Within MACE-MPA-0 (machine-learned potential), a 2D form of Co1 Nb1 Te2 (Cmce) (1L) (remark: doubtful: it includes the strain energy of another functional's geometry) is found to have an energy of formation of -0.39 eV/atom.